{"compound": "addition reaction Mo((CH3)3CN)2(N(CH3)2)2 + SiH4 → Mo((CH3)3CNH)((CH3)3CN)(N(CH3)2)2(SiH3) in the gas phase", "method": "ωB97X-D3(BJ)", "Hirshfeld charge on the Mo in the first reactant [e]": 0.76, "H-Si distance (reacting bond in the second reactant) [Å]": 1.48, "H-Si Mayer bond order (reacting bond in the second reactant)": 0.96}